Simulation summary

Ti3VTe6 (R-3), neutral Te-on-Ti antisite (7-fold site), 30-atom cell | r²SCAN | density of states within about 0.4 eV of the Fermi level 0.553 states/eV per atom | spin polarisation near the Fermi level 46.94 % | net spin moment of the cell 11.57 μB | largest spin moment on one atom 2.453 μB
Ti4Ni3 (R-3) | HSE12 | density of states within about 0.4 eV of the Fermi level 0.603 states/eV per atom
MgV2O4 (P3m1), Ti substituting for vanadium (site 6 of 6), substituted fraction x = 1/12 | PBEsol | density of states within about 0.4 eV of the Fermi level 0.572 states/eV per atom | spin polarisation near the Fermi level 68.90 % | net spin moment of the cell 21.87 μB | largest spin moment on one atom 1.688 μB
ordered Sr4Te2.5Se0.5 (C2/m) | r²SCAN | density of states within about 0.4 eV of the Fermi level 0.236 states/eV per atom | energy of mixing from Sr4Te3 and Sr4Se3 in the R-3m structure 8.205 meV/atom
Nb2TaMo (Fm-3m) | r²SCAN | density of states within about 0.4 eV of the Fermi level 1.054 states/eV per atom
Sc5PtNi4 (P4/mmm) | PBEsol | density of states within about 0.4 eV of the Fermi level 0.661 states/eV per atom
Y2AgSn (P4/mmm) | HISS | density of states within about 0.4 eV of the Fermi level 0.581 states/eV per atom | shear modulus (Hill average) 33.59 GPa | Young's modulus (Hill average) 86.56 GPa | elastic constant C11 109.7 GPa | elastic constant C12 38.48 GPa | elastic constant C13 55.24 GPa
Sc2Cu6Ge (C2/m) | OFR2 | density of states within about 0.4 eV of the Fermi level 0.524 states/eV per atom
La11ZrZn12Sn12 (P-31m) | HSE06 | density of states within about 0.4 eV of the Fermi level 0.259 states/eV per atom
BaAl2Si2 (I4/mmm) | LDA | density of states within about 0.4 eV of the Fermi level 0.264 states/eV per atom
Ca2Pt2Ga (P-1), Al substituting for Ga, substituted fraction x = 1/6 | AM05 | density of states within about 0.4 eV of the Fermi level 0.357 states/eV per atom
Cr3Ga4 (C2/m), V substituting for Cr (next to 5 Cr and 7 Ga), 1 in 18 | r²SCAN | density of states within about 0.4 eV of the Fermi level 0.636 states/eV per atom
Hf2ZrIrAu2Al3 (Amm2), neutral missing Au atom, 36-site supercell | vdW-DF-C09 | density of states within about 0.4 eV of the Fermi level 0.596 states/eV per atom
Zr2TiC3 (I4/mmm) | LDA (VWN) | density of states within about 0.4 eV of the Fermi level 0.163 states/eV per atom
V2MoAu (P4/mmm) | mBEEF | density of states within about 0.4 eV of the Fermi level 1.063 states/eV per atom
Ba3Au9Sn2 (C2/m) | r2SCAN+SOC | density of states within about 0.4 eV of the Fermi level 0.332 states/eV per atom
Sr2AgCu3P4 (C222), Au substituting for Cu (5-fold site), substituted fraction x = 1/9 | PBEsol | density of states within about 0.4 eV of the Fermi level 0.331 states/eV per atom
Rh3Ni (I4/mmm), neutral missing Rh atom (site 1 of 2), 32-site supercell | PBEsol | density of states within about 0.4 eV of the Fermi level 1.539 states/eV per atom | spin polarisation near the Fermi level -6.05 % | largest spin moment on one atom 0.705 μB
Zr2Rh3Si (R-3m) | HSE06 | density of states within about 0.4 eV of the Fermi level 0.446 states/eV per atom
TiSi2 (titanium disilicide) (C2/c), Mn substituting for Ti, substituted fraction x = 1/10 | r²SCAN | density of states within about 0.4 eV of the Fermi level 0.275 states/eV per atom | spin polarisation near the Fermi level 3.53 % | net spin moment of the cell 3.255 μB | largest spin moment on one atom 3.025 μB
Ti3Cu2Al (P4/mmm) | HSE06 | density of states within about 0.4 eV of the Fermi level 0.750 states/eV per atom
Zr2C (P-3m1), Ti substituting for Zr, 12.5% Ti | vdW-DF-cx | density of states within about 0.4 eV of the Fermi level 0.854 states/eV per atom
Si7C5Ge2 (Imm2) | r²SCAN | density of states within about 0.4 eV of the Fermi level 0.104 states/eV per atom
Pt2Cu3Al2 (R3m), neutral missing Al atom (next to 6 Al, 3 Cu and 3 Pt), 28-site supercell | r²SCAN | density of states within about 0.4 eV of the Fermi level 0.423 states/eV per atom